amorphous SiO2 with 4.1 OH per nm², reaction O-[C3H9Si]* + MoO2Cl2 → O-MoOCl2(O[C3H9Si])* at a full inhibitor layer of (dimethylamino)trimethylsilane (bound by SiMe3(NMe2) + H* → SiC3H9* + C2H7N; 2.8 per nm²), 1.45 nm² cell, gas at 10 Pa by transition-state theory on rev-vdW-DF2//r2SCAN+rVV10 (remark: not checked against measurements; an unconfirmed saddle; one patch of a glass that a learned potential made; the slab has a lower form; with estimated vibrations) -> log10 of the rate constant of the reaction from the adsorbed state in s⁻¹ (400 °C) 0.7